Computed values

With rev-vdW-DF2, we obtain for the reaction Ru(Me-amd)2(CO)2* → Ru(CH3NC(CH3)NCH2)(Me-amd)(CO)2* + H* on Al-terminated RuAl(100) precovered with 14.9 Al per nm² (1.61 nm² cell, Me-amd: N,N'-dimethylacetamidinate) (remark: the surface itself rearranges; the layer is metastable) a d(C–H) at the transition state for the bond being cleaved of 1.94 Å, a modulus of the imaginary harmonic frequency of the transition structure on a rigid slab of 561 cm^-1, a net atomic Bader charges summed over the adsorbate in the transition state of -4.23 e and a ZPE correction to the forward barrier of -0.24 eV.
Calculations on the surface step Ru(acac)2(CO)₂* → Ru(CH₃C(O)CHC(CH₂)O)(acac)(CO)₂* + H* on a slab of Ru(101̄5) carrying 5.9 preadsorbed Al atoms per nm² (1.69 nm² cell, acac: acetylacetonate) with rev-vdW-DF2 yield a d(C–H) at the transition state for the bond being cleaved of 1.51 Å, a modulus of the imaginary harmonic frequency of the transition structure on a rigid slab of 984 cm^-1, a net atomic Bader charges summed over the adsorbate in the transition state of -3.35 e and a ZPE correction to the forward barrier of -0.12 eV.
With rev-vdW-DF2, we obtain for the reaction Cu(cod)* → Cu(cyclo[CCH2CH2CHCHCH2CH2CH])* + H* on Al/Cu-terminated θ-CuAl2(101) (cod: 1,5-cyclooctadiene) a d(C–H) at the transition state for the bond being cleaved of 1.59 Å, a modulus of the imaginary harmonic frequency of the transition structure on a rigid slab of 1120 cm^-1, a net atomic Bader charges summed over the adsorbate in the transition state of -1.31 e and a ZPE correction to the forward barrier of -0.20 eV.
With rev-vdW-DF2, we obtain for the H-elimination step cyclo[C(CH₃)CH(O)CHCCH]* → cyclo[C(CH₃)CCCHCH(O)]* + H* on an Ir(100) slab a d(C–H) at the transition state for the bond being cleaved of 1.57 Å, a modulus of the imaginary harmonic frequency of the transition structure on a rigid slab of 865 cm^-1, a net atomic Bader charges summed over the adsorbate in the transition state of -0.83 e and a ZPE correction to the forward barrier of -0.13 eV.
With rev-vdW-DF2, we obtain for the step Rh(CH₂CHCH₂)(CO)₂* + O* → Rh(CH₂CHCH)(CO)₂* + OH* on Rh(211) with a preadsorbed O coverage of 7.5 nm⁻² (slab cell with a surface area of 1.07 nm²) (remark: the layer rearranges into a higher form than its reference, and a lower one may exist) a d(C–H) at the transition state for the bond being cleaved of 1.27 Å, a H-O bond length in the transition state (forming bond) of 1.34 Å, a modulus of the imaginary harmonic frequency of the transition structure on a rigid slab of 1096 cm^-1, a net atomic Bader charges summed over the adsorbate in the transition state of -0.51 e and a ZPE correction to the forward barrier of -0.12 eV.
With rev-vdW-DF2, we obtain for the reaction Mo(C6H6)2* → Mo(cyclo[CCHCHCHCHCH])(C6H6)* + H* on Mo(321) precovered with 10.8 O per nm² (slab cell with a surface area of 1.67 nm²) a d(C–H) at the transition state for the bond being cleaved of 1.57 Å, a modulus of the imaginary harmonic frequency of the transition structure on a rigid slab of 970 cm^-1, a net atomic Bader charges summed over the adsorbate in the transition state of 0.22 e and a ZPE correction to the forward barrier of -0.15 eV.